Relaxed structures from a DFT study of these cases:
- N on O's site with added H near the interface of amorphous Al2O3 on β-Ga2O3(-201)
- N on O's site near the interface of amorphous Al2O3 on β-Ga2O3(-201)

They can include metastable forms and reference structures, such as a clean host or a free molecule. Learned potentials proposed many of the starting structures, and made any amorphous part.

A periodic cell (Al48Ga60NO161, charge +3), relaxed in HSE06:
270
Lattice="10.5862 0 0 0.3246 10.5813 0 0 0 25.3893" pbc="T T T"
Al 0.473 9.941 0.004
Ga 5.981 8.678 0.101
Ga 3.684 6.653 0.176
Ga 9.895 2.26 0.326
Ga 7.85 0.132 0.414
Ga 1.701 4.234 0.41
O 3.384 4.852 0.82
O 5.452 6.937 0.772
O 1.004 2.675 1.086
O 0.404 5.512 1.067
O 7.603 9.077 1.054
O 4.781 9.934 1.115
O 9.61 0.461 1.183
O 3.905 1.899 1.236
O 6.236 3.994 1.152
O 8.4 6.106 1.159
O 6.671 1.399 1.299
O 2.629 7.666 1.282
O 10.492 8.482 1.32
O 1.869 10.416 1.306
O 8.867 3.345 1.47
Ga 6.469 5.865 1.96
Ga 4.35 3.751 2.058
Ga 3.229 9.259 2.12
Ga 2.107 1.589 2.195
Ga 1.052 7.163 2.206
Ga 8.713 8.01 2.155
Ga 5.098 0.772 2.387
Ga 7.289 2.879 2.459
Ga 9.398 4.937 2.458
Ga 10.865 10.087 2.602
O 4.965 5.292 3.109
O 7.152 7.319 3.129
O 2.796 3.192 3.169
O 3.355 0.376 3.295
O 5.536 2.503 3.35
O 9.903 6.705 3.257
O 7.695 4.595 3.376
O 2.079 6.033 3.44
O 4.289 8.181 3.416
O 1.508 8.814 3.388
O 0.669 1.051 3.47
O 9.277 9.439 3.474
O 10.546 3.955 3.586
O 6.452 10.251 3.568
O 8.326 1.782 3.671
Ga 3.8 6.481 3.897
Ga 6.009 8.495 3.911
Ga 10.056 2.264 4.033
Ga 1.691 4.35 4.036
Ga 7.811 0.098 4.125
Ga 3.242 0.491 5.124
Ga 9.775 6.87 5.107
Ga 5.406 2.627 5.178
Ga 7.6 4.731 5.194
Ga 1.416 8.926 5.204
O 4.931 0.953 5.789
O 9.282 5.21 5.762
O 0.853 7.279 5.764
O 5.89 8.609 5.838
O 3.087 9.421 5.764
O 9.991 2.385 5.922
O 7.076 3.063 5.859
O 1.531 4.483 5.93
O 3.682 6.585 5.85
O 7.648 0.309 6.032
O 2.145 1.69 5.975
O 4.266 3.813 5.961
O 6.453 5.912 5.958
O 8.628 8.039 5.976
O 10.835 10.137 5.966
Ga 6.23 10.234 6.747
Ga 8.347 2.046 6.798
Ga 0.608 1.091 6.924
Ga 4.868 5.385 6.891
Ga 1.925 6.216 6.928
Ga 4.085 8.297 6.925
Ga 2.704 3.246 6.95
Ga 10.37 4.162 6.962
Ga 7.088 7.414 6.951
Ga 9.282 9.552 6.954
O 9.357 0.748 7.89
O 4.764 9.866 7.945
O 0.95 2.887 7.985
O 8.803 3.53 7.992
O 3.143 4.989 7.995
O 0.395 5.654 8.034
O 5.301 7.115 7.958
O 2.556 7.737 7.972
O 7.453 9.303 7.986
O 1.585 0.049 8.232
O 3.801 2.15 8.188
O 5.947 4.346 8.195
O 8.125 6.418 8.241
O 10.297 8.535 8.244
Ga 3.298 0.466 8.775
Ga 7.656 4.742 8.788
Ga 9.82 6.853 8.81
Ga 1.43 8.935 8.775
O 6.957 1.871 8.948
Ga 5.112 3.01 9.018
Ga 9.34 0.699 9.71
Ga 0.739 3.081 9.84
Ga 5.13 7.229 9.824
Ga 2.909 5.195 9.852
Ga 7.284 9.349 9.859
N 7.565 1.705 9.986
O 0.256 1.384 10.393
O 2.463 3.485 10.378
O 4.643 5.545 10.396
O 6.827 7.663 10.389
O 9.003 9.754 10.396
O 5.813 0.006 10.623
O 3.106 0.642 10.629
O 3.979 8.429 10.602
O 1.237 9.11 10.629
O 10.17 4.262 10.665
O 7.458 4.763 10.659
O 1.792 6.385 10.658
O 9.636 6.993 10.678
O 5.189 2.832 10.803
Ga 1.331 0.28 11.624
Ga 4.58 9.965 11.64
Ga 3.427 2.466 11.748
Ga 0.261 5.82 11.697
Ga 7.849 6.724 11.723
Ga 2.434 7.897 11.688
Ga 10.069 8.738 11.699
Ga 6.287 1.542 11.832
Ga 5.624 4.572 11.787
Ga 8.665 3.908 11.889
O 1.889 1.833 12.61
O 10.665 10.318 12.59
O 7.512 0.47 12.749
O 9.645 2.566 12.723
O 6.927 3.284 12.742
O 4.054 4.005 12.718
O 6.295 6.105 12.669
O 8.483 8.236 12.658
O 2.843 9.62 12.671
O 4.642 1.192 12.773
O 1.252 4.695 12.847
O 9.075 5.512 12.817
O 0.659 7.558 12.801
O 5.665 8.92 12.812
O 3.446 6.854 12.94
Ga 9.19 0.905 13.368
Ga 0.74 3.024 13.388
Ga 7.325 9.399 13.443
Ga 2.895 5.197 13.518
Ga 5.129 7.3 13.496
Al 2.748 9.743 14.461
Al 4.613 1.21 14.608
Al 6.87 3.389 14.61
Al 0.532 7.675 14.648
Al 9.113 5.556 14.674
O 4.408 10.14 14.928
O 6.263 1.757 14.956
O 8.549 3.908 15.013
O 1.251 0.272 15.122
O 10.756 6.004 15.123
O 9.044 0.991 15.174
O 0.668 2.91 15.191
O 5.648 4.556 15.216
O 2.132 8.255 15.182
O 2.838 5.072 15.304
O 7.968 6.722 15.329
O 5.306 7.394 15.32
O 7.224 9.531 15.259
O 3.471 2.333 15.376
O 9.938 8.786 15.407
Al 1.793 1.727 16.021
Al 6.402 6.105 15.96
Al 7.25 0.712 16.145
Al 4.021 3.914 16.14
Al 9.61 2.768 16.215
Al 5.516 9.077 16.191
Al 10.46 10.381 16.186
Al 1.344 5.193 16.498
Al 8.421 8.323 16.462
O 5.567 0.179 17.015
O 7.906 2.347 16.962
Al 2.301 8.346 17.012
O 0.066 1.406 17.112
O 10.462 4.193 17.178
O 6.711 8.111 17.345
O 3.915 9.075 17.265
O 8.665 10.253 17.252
O 6.918 5.265 17.401
O 1.456 6.817 17.35
O 0.997 9.504 17.443
O 2.553 1.053 17.546
O 2.633 4.206 17.459
O 5.072 3.535 17.668
O 9.274 7.206 17.71
Al 4.043 0.166 17.927
Al 6.951 3.417 18.089
Al 1.027 0.461 18.301
Al 8.201 5.938 18.382
Al 0.293 7.411 18.71
Al 3.8 4.126 18.751
Al 7.765 0.5 18.878
Al 10.199 4.092 18.92
O 8.448 4.24 18.968
O 6.62 1.9 19.135
Al 6.601 8.252 19.135
O 10.665 5.739 19.555
O 2.093 7.911 19.601
O 4.357 0.443 19.663
O 4.161 5.57 19.675
O 7.462 6.79 19.731
O 4.903 8.338 19.718
O 7.527 9.605 19.733
O 0.45 2.854 19.843
O 9.13 0.667 19.909
O 10.291 8.58 19.927
O 1.149 0.169 19.958
O 3.476 2.929 20
Al 3.587 7.179 20.135
Al 5.21 2.06 20.271
Al 1.924 3.051 20.809
Al 1.226 9.1 20.839
Al 4.403 9.712 20.795
Al 10.517 1.259 20.917
Al 9.056 9.577 20.886
O 5.803 3.712 20.95
Al 5.021 5.294 21.339
Al 0.312 5.804 21.304
Al 7.977 6.474 21.404
O 1.651 4.642 21.654
O 9.233 5.218 21.846
O 4.079 6.854 21.813
O 2.904 9.413 21.758
O 1.553 1.813 21.947
O 8.65 8.006 21.921
O 10.595 10.222 21.93
O 5.415 1.464 21.964
O 0.907 7.302 21.991
O 6.398 6.228 22.083
O 5.52 9.316 22.095
O 9.486 2.189 22.247
O 8.142 10.508 22.344
Al 6.155 0.055 22.748
Al 5.604 3.126 22.741
O 4.285 4.392 22.756
Al 5.478 7.634 22.819
Al 8.887 3.718 22.897
Al 2.643 4.748 23.144
Al 9.261 0.628 23.211
O 7.189 3.684 23.477
Al 3.106 9.396 23.542
Al 1.735 1.709 23.663
Al 0.982 7.359 23.719
Al 8.627 8.295 23.658
O 6.921 7.966 23.984
O 3.05 0.519 24.095
O 2.055 3.398 24.135
O 2.19 6.11 24.212
O 9.869 7.038 24.238
O 4.266 8.143 24.193
O 1.532 8.937 24.261
O 0.238 1.022 24.363
O 5.27 2.409 24.4
O 9.734 4.118 24.431
O 9.414 9.722 24.419
O 6.195 10.492 24.509
O 8.257 1.67 24.701
Al 4.487 0.968 25.119
Al 6.822 2.868 25.109
Al 9.593 5.651 25.28

A periodic cell (Al48Ga60NO161, charge +3, net moment 2 μB), relaxed in HSE06:
270
Lattice="10.5862 0 0 0.3246 10.5813 0 0 0 25.3893" pbc="T T T"
Al 0.475 9.943 0.005
Ga 5.984 8.68 0.104
Ga 3.688 6.656 0.178
Ga 9.896 2.264 0.327
Ga 7.853 0.135 0.416
Ga 1.703 4.238 0.408
O 3.386 4.855 0.82
O 5.455 6.941 0.776
O 1.006 2.679 1.086
O 0.406 5.516 1.067
O 7.606 9.081 1.057
O 4.783 9.937 1.118
O 9.612 0.466 1.184
O 3.906 1.901 1.236
O 6.237 3.997 1.151
O 8.402 6.111 1.16
O 6.672 1.403 1.299
O 2.633 7.67 1.284
O 10.496 8.488 1.321
O 1.873 10.42 1.307
O 8.87 3.35 1.47
Ga 6.473 5.87 1.966
Ga 4.353 3.755 2.057
Ga 3.232 9.263 2.123
Ga 2.111 1.593 2.196
Ga 1.055 7.167 2.205
Ga 8.715 8.016 2.158
Ga 5.101 0.776 2.389
Ga 7.291 2.885 2.459
Ga 9.401 4.943 2.457
Ga 10.869 10.092 2.603
O 4.968 5.296 3.111
O 7.155 7.327 3.136
O 2.799 3.197 3.168
O 3.36 0.381 3.299
O 5.536 2.508 3.349
O 9.908 6.714 3.255
O 7.695 4.606 3.371
O 2.082 6.039 3.441
O 4.294 8.186 3.422
O 1.514 8.82 3.388
O 0.672 1.056 3.47
O 9.281 9.445 3.478
O 10.549 3.961 3.582
O 6.455 10.257 3.571
O 8.328 1.787 3.668
Ga 3.804 6.485 3.901
Ga 6.013 8.502 3.922
Ga 10.058 2.27 4.029
Ga 1.694 4.356 4.035
Ga 7.814 0.104 4.128
Ga 3.255 0.498 5.128
Ga 9.78 6.883 5.104
Ga 5.409 2.636 5.177
Ga 7.601 4.748 5.19
Ga 1.427 8.932 5.203
O 9.287 5.222 5.749
O 4.941 0.962 5.798
O 7.079 3.078 5.845
O 0.857 7.289 5.764
O 5.895 8.624 5.85
O 3.095 9.43 5.77
O 9.996 2.388 5.916
O 1.534 4.489 5.928
O 3.686 6.591 5.853
O 7.659 0.319 6.036
O 2.155 1.697 5.977
O 4.271 3.818 5.968
O 6.455 5.924 5.962
O 8.63 8.046 5.981
O 10.843 10.142 5.962
Ga 8.346 2.065 6.791
Ga 6.239 10.25 6.77
Ga 0.614 1.098 6.914
Ga 4.872 5.39 6.899
Ga 1.93 6.223 6.927
Ga 4.095 8.305 6.927
Ga 9.287 9.559 6.946
Ga 2.709 3.254 6.956
Ga 10.375 4.176 6.953
Ga 7.091 7.423 6.963
O 9.377 0.756 7.884
O 0.953 2.893 7.982
O 8.81 3.552 7.961
O 3.141 4.997 7.994
O 0.395 5.669 8.027
O 5.303 7.121 7.962
O 2.562 7.743 7.971
O 7.457 9.311 7.997
O 4.765 9.873 7.96
O 1.581 0.056 8.239
O 3.799 2.155 8.199
O 5.945 4.358 8.209
O 8.123 6.42 8.247
O 10.296 8.553 8.253
Ga 3.295 0.473 8.783
O 6.897 1.776 8.798
Ga 7.662 4.735 8.789
Ga 9.819 6.864 8.807
Ga 1.439 8.934 8.775
Ga 5.161 2.968 8.992
Ga 9.405 0.637 9.691
N 7.648 1.803 9.785
Ga 0.74 3.084 9.833
Ga 5.135 7.233 9.827
Ga 2.918 5.189 9.852
Ga 7.265 9.396 9.869
O 0.26 1.389 10.404
O 2.465 3.48 10.377
O 4.647 5.549 10.399
O 6.822 7.695 10.394
O 8.992 9.767 10.415
O 3.097 0.643 10.639
O 3.967 8.422 10.603
O 1.231 9.111 10.629
O 5.789 0.017 10.673
O 10.17 4.262 10.655
O 7.463 4.802 10.665
O 1.791 6.377 10.658
O 9.639 6.998 10.676
O 5.239 2.8 10.79
Ga 1.329 0.276 11.639
Ga 4.563 9.944 11.646
Ga 3.418 2.457 11.741
Ga 0.257 5.813 11.695
Ga 7.842 6.714 11.705
Ga 2.425 7.885 11.692
Ga 10.064 8.728 11.707
Ga 5.631 4.565 11.771
Ga 6.233 1.504 11.899
Ga 8.666 3.896 11.866
O 1.882 1.831 12.616
O 10.659 10.312 12.593
O 9.64 2.562 12.72
O 6.928 3.258 12.728
O 4.059 3.995 12.696
O 6.294 6.094 12.67
O 8.479 8.22 12.659
O 2.836 9.61 12.677
O 7.506 0.457 12.754
O 4.603 1.192 12.806
O 1.252 4.687 12.843
O 9.077 5.499 12.809
O 0.658 7.553 12.803
O 5.655 8.911 12.826
O 3.442 6.845 12.943
Ga 9.184 0.903 13.366
Ga 0.732 3.022 13.39
Ga 7.322 9.378 13.447
Ga 2.898 5.181 13.51
Ga 5.126 7.285 13.501
Al 2.741 9.733 14.467
Al 4.601 1.198 14.639
Al 6.869 3.379 14.602
Al 9.108 5.549 14.663
Al 0.529 7.667 14.652
O 4.399 10.125 14.938
O 6.259 1.748 14.951
O 8.543 3.902 15.009
O 1.244 0.264 15.124
O 10.751 5.995 15.121
O 9.037 0.985 15.172
O 0.661 2.904 15.192
O 5.645 4.543 15.21
O 2.128 8.246 15.189
O 2.834 5.059 15.297
O 7.965 6.713 15.326
O 5.302 7.381 15.326
O 7.221 9.523 15.262
O 3.462 2.327 15.392
O 9.933 8.779 15.407
Al 1.781 1.72 16.027
Al 6.4 6.09 15.954
Al 7.247 0.706 16.144
Al 4.015 3.91 16.144
Al 9.604 2.765 16.216
Al 5.51 9.067 16.196
Al 10.454 10.375 16.186
Al 1.339 5.188 16.497
Al 8.414 8.317 16.462
O 5.556 0.18 17.007
O 7.901 2.343 16.959
Al 2.296 8.339 17.02
O 0.06 1.401 17.112
O 10.459 4.187 17.179
O 6.708 8.113 17.35
O 3.911 9.067 17.273
O 8.661 10.251 17.253
O 6.913 5.261 17.401
O 1.448 6.811 17.35
O 0.989 9.498 17.446
O 2.544 1.045 17.55
O 2.631 4.21 17.461
O 5.068 3.533 17.668
O 9.268 7.202 17.71
Al 4.036 0.16 17.93
Al 6.948 3.413 18.088
Al 1.018 0.454 18.304
Al 8.195 5.934 18.382
Al 0.287 7.408 18.71
Al 3.799 4.127 18.754
Al 7.765 0.498 18.879
Al 10.196 4.09 18.922
O 8.445 4.236 18.967
O 6.618 1.897 19.135
Al 6.601 8.25 19.139
O 10.661 5.736 19.555
O 2.092 7.909 19.599
O 4.356 0.442 19.664
O 4.161 5.571 19.676
O 7.46 6.788 19.733
O 4.903 8.337 19.722
O 7.526 9.604 19.736
O 0.448 2.853 19.844
O 9.132 0.666 19.908
O 10.29 8.578 19.928
O 1.148 0.166 19.961
O 3.474 2.928 20
Al 3.586 7.179 20.137
Al 5.208 2.059 20.271
Al 1.922 3.051 20.809
Al 1.225 9.096 20.841
Al 4.402 9.712 20.798
Al 10.518 1.258 20.919
O 5.802 3.711 20.949
Al 9.056 9.576 20.889
Al 5.022 5.293 21.34
Al 0.311 5.804 21.305
Al 7.976 6.474 21.406
O 1.651 4.643 21.654
O 9.233 5.218 21.847
O 4.079 6.853 21.815
O 2.903 9.411 21.759
O 1.553 1.812 21.948
O 8.649 8.006 21.923
O 10.594 10.22 21.932
O 5.415 1.463 21.964
O 0.908 7.302 21.99
O 6.398 6.228 22.085
O 5.519 9.316 22.098
O 9.486 2.189 22.248
O 8.142 10.508 22.346
Al 5.604 3.125 22.741
Al 6.154 0.055 22.75
O 4.285 4.391 22.756
Al 5.479 7.634 22.821
Al 8.888 3.718 22.898
Al 2.644 4.75 23.143
Al 9.261 0.629 23.214
O 7.189 3.684 23.476
Al 3.107 9.395 23.544
Al 1.736 1.71 23.664
Al 0.982 7.36 23.719
Al 8.628 8.297 23.66
O 6.922 7.967 23.987
O 3.051 0.519 24.096
O 2.056 3.399 24.134
O 2.189 6.111 24.212
O 9.87 7.04 24.238
O 4.266 8.142 24.195
O 1.532 8.937 24.261
O 0.239 1.023 24.364
O 5.271 2.409 24.399
O 9.735 4.12 24.431
O 9.415 9.724 24.421
O 6.196 10.493 24.51
O 8.259 1.672 24.702
Al 4.487 0.968 25.12
Al 6.822 2.869 25.109
Al 9.593 5.654 25.28

A periodic cell (Al48Ga60HNO161, charge +1, net moment 1 μB), relaxed in r2SCAN:
271
Lattice="10.5862 0 0 0.3246 10.5813 0 0 0 25.3893" pbc="T T T"
Al 0.459 9.94 0.022
Ga 5.971 8.684 0.12
Ga 3.678 6.665 0.204
Ga 9.882 2.263 0.339
Ga 7.828 0.144 0.413
Ga 1.691 4.243 0.43
O 3.377 4.864 0.829
O 5.446 6.948 0.792
O 7.599 9.082 1.048
O 0.984 2.686 1.098
O 0.392 5.518 1.079
O 4.762 9.955 1.108
O 9.591 0.473 1.184
O 3.886 1.916 1.24
O 6.213 4.019 1.159
O 8.386 6.135 1.165
O 6.655 1.43 1.278
O 2.613 7.693 1.287
O 10.487 8.492 1.311
O 1.848 10.437 1.319
O 8.831 3.379 1.435
Ga 6.461 5.887 2.009
Ga 4.348 3.764 2.075
Ga 2.081 1.605 2.224
Ga 1.04 7.188 2.234
Ga 8.693 8.022 2.176
Ga 3.215 9.28 2.157
Ga 5.072 0.795 2.411
Ga 7.276 2.896 2.474
Ga 9.393 4.944 2.47
Ga 10.846 10.117 2.623
O 4.948 5.308 3.131
O 2.779 3.204 3.169
O 7.127 7.356 3.163
O 3.319 0.394 3.301
O 5.518 2.53 3.342
O 9.896 6.711 3.263
O 7.674 4.636 3.36
O 2.071 6.037 3.428
O 4.283 8.197 3.421
O 1.49 8.837 3.405
O 0.629 1.082 3.502
O 9.267 9.441 3.458
O 6.448 10.261 3.519
O 8.316 1.777 3.634
O 10.519 3.943 3.604
Ga 3.786 6.5 3.934
Ga 1.674 4.357 4.044
Ga 5.987 8.535 3.999
Ga 7.796 0.093 4.13
Ga 10.008 2.27 4.149
Ga 9.757 6.89 5.123
Ga 3.193 0.539 5.151
Ga 5.389 2.659 5.191
Ga 7.554 4.79 5.189
Ga 1.383 8.97 5.239
O 4.894 0.978 5.735
O 0.849 7.293 5.744
O 7.079 3.115 5.804
O 9.249 5.221 5.765
O 3.063 9.453 5.759
O 4.224 3.85 5.927
O 1.51 4.492 5.921
O 6.407 5.977 5.939
O 3.66 6.619 5.854
O 8.607 8.067 5.93
O 5.857 8.724 5.892
O 7.686 0.256 5.983
O 2.053 1.733 5.97
O 9.839 2.438 6.023
O 10.792 10.187 5.976
Ga 8.092 1.953 6.94
Ga 10.387 4.176 6.895
Ga 4.832 5.405 6.91
Ga 7.043 7.522 6.93
Ga 4.1 8.366 6.934
Ga 0.516 1.136 6.996
Ga 2.7 3.256 6.973
Ga 1.913 6.26 6.953
Ga 9.245 9.574 6.972
Ga 6.246 10.484 6.976
O 9.328 0.8 7.988
O 6.566 1.459 8.012
O 0.883 2.912 8.007
O 3.099 5.023 7.975
O 0.352 5.665 7.983
O 5.281 7.129 7.97
O 2.543 7.783 7.962
O 7.468 9.248 7.98
O 4.723 9.89 7.987
O 8.68 3.639 8.143
O 1.553 0.061 8.214
O 3.722 2.185 8.203
O 5.856 4.327 8.178
O 8.093 6.47 8.182
O 10.289 8.525 8.204
Ga 3.247 0.498 8.777
Ga 5.396 2.648 8.788
Ga 7.415 4.941 8.846
Ga 9.794 6.854 8.79
Ga 1.398 8.958 8.782
H 9.118 3.377 8.971
Ga 5.152 7.272 9.843
Ga 9.246 0.831 9.853
Ga 0.845 3.009 9.892
Ga 2.993 5.157 9.851
Ga 7.345 9.358 9.85
O 0.355 1.311 10.388
O 2.531 3.464 10.395
O 4.687 5.588 10.419
O 6.86 7.672 10.4
O 9.059 9.745 10.392
O 3.134 0.638 10.63
N 8.086 2.094 10.647
O 5.306 2.785 10.645
O 10.211 4.214 10.576
O 1.825 6.335 10.642
O 3.986 8.447 10.608
O 1.258 9.078 10.635
O 6.174 10.556 10.597
O 7.449 4.925 10.682
O 9.665 6.968 10.651
Ga 1.367 0.263 11.649
Ga 6.469 1.512 11.641
Ga 4.641 9.975 11.629
Ga 3.544 2.405 11.674
Ga 8.66 3.688 11.7
Ga 5.686 4.54 11.745
Ga 0.26 5.754 11.662
Ga 7.872 6.647 11.726
Ga 2.449 7.864 11.666
Ga 10.092 8.716 11.677
O 1.987 1.811 12.631
O 10.704 10.277 12.623
O 4.744 1.174 12.709
O 4.116 3.958 12.667
O 6.313 6.083 12.714
O 8.526 8.17 12.666
O 2.879 9.605 12.672
O 7.532 0.437 12.823
O 9.719 2.557 12.815
O 6.92 3.329 12.756
O 1.29 4.663 12.822
O 9.116 5.399 12.757
O 0.685 7.524 12.779
O 5.685 8.905 12.823
O 3.458 6.837 12.936
Ga 9.224 0.885 13.37
Ga 0.821 2.992 13.401
Ga 7.364 9.35 13.425
Ga 2.948 5.149 13.46
Ga 5.145 7.278 13.483
Al 2.793 9.734 14.447
Al 4.67 1.211 14.524
Al 6.882 3.386 14.554
Al 9.136 5.493 14.599
Al 0.563 7.641 14.606
O 4.454 10.15 14.931
O 6.299 1.757 14.993
O 1.295 0.255 15.137
O 8.551 3.871 15.067
O 0.188 5.969 15.103
O 9.084 0.981 15.194
O 0.735 2.921 15.221
O 5.659 4.537 15.213
O 2.166 8.235 15.159
O 3.524 2.311 15.35
O 2.869 5.047 15.262
O 8.007 6.678 15.305
O 5.324 7.378 15.32
O 7.262 9.492 15.258
O 9.985 8.757 15.394
Al 6.43 6.077 15.93
Al 1.855 1.718 16.014
Al 7.301 0.679 16.124
Al 4.06 3.899 16.102
Al 9.638 2.736 16.221
Al 5.558 9.057 16.172
Al 10.495 10.354 16.184
Al 1.355 5.155 16.45
Al 8.459 8.294 16.43
Al 2.34 8.31 16.972
O 5.64 0.133 17.058
O 0.108 1.379 17.125
O 7.966 2.264 17.058
O 10.474 4.177 17.186
O 8.72 10.202 17.239
O 1.497 6.783 17.339
O 6.745 8.077 17.336
O 3.947 9.054 17.257
O 2.648 4.172 17.428
O 6.934 5.244 17.394
O 1.039 9.463 17.45
O 2.605 1.04 17.548
O 5.092 3.51 17.664
O 9.307 7.187 17.7
Al 4.092 0.145 17.922
Al 6.971 3.4 18.095
Al 1.077 0.432 18.29
Al 8.212 5.935 18.367
Al 3.809 4.109 18.725
Al 0.323 7.414 18.69
Al 7.788 0.529 18.828
Al 10.214 4.096 18.921
O 8.461 4.245 18.99
Al 6.622 8.261 19.114
O 6.621 1.905 19.168
O 10.698 5.74 19.555
O 2.1 7.9 19.618
O 4.366 0.437 19.67
O 4.172 5.556 19.661
O 7.479 6.798 19.722
O 4.92 8.333 19.715
O 7.539 9.624 19.71
O 9.14 0.68 19.895
O 0.463 2.863 19.858
O 10.296 8.578 19.922
O 1.165 0.165 19.958
O 3.486 2.932 20.002
Al 3.604 7.169 20.115
Al 5.212 2.058 20.28
Al 1.938 3.06 20.82
Al 1.228 9.096 20.848
Al 4.408 9.706 20.797
Al 10.526 1.268 20.903
Al 9.053 9.595 20.867
O 5.813 3.713 20.97
Al 5.028 5.293 21.338
Al 0.325 5.815 21.304
Al 7.985 6.487 21.396
O 1.662 4.651 21.67
O 9.242 5.233 21.844
O 4.082 6.854 21.803
O 2.908 9.418 21.77
O 8.642 8.025 21.925
O 10.598 10.233 21.926
O 5.394 1.468 21.981
O 1.57 1.816 21.956
O 0.905 7.318 22
O 6.406 6.233 22.079
O 5.534 9.311 22.094
O 9.494 2.205 22.242
O 8.14 10.539 22.326
Al 6.155 0.062 22.748
Al 5.606 3.131 22.759
O 4.289 4.404 22.769
Al 5.48 7.633 22.826
Al 8.89 3.732 22.897
Al 9.259 0.641 23.211
Al 2.647 4.755 23.166
O 7.191 3.701 23.491
Al 3.1 9.403 23.556
Al 1.737 1.713 23.677
Al 0.975 7.367 23.732
Al 8.621 8.291 23.671
O 6.915 7.959 23.997
O 3.052 0.524 24.107
O 2.061 3.401 24.153
O 2.183 6.121 24.223
O 9.862 7.04 24.243
O 4.262 8.147 24.195
O 1.523 8.947 24.268
O 0.236 1.026 24.366
O 5.268 2.417 24.412
O 9.748 4.136 24.422
O 9.407 9.727 24.411
O 6.201 10.496 24.51
O 8.256 1.675 24.688
Al 4.486 0.971 25.141
Al 6.818 2.881 25.137
Al 9.579 5.657 25.294
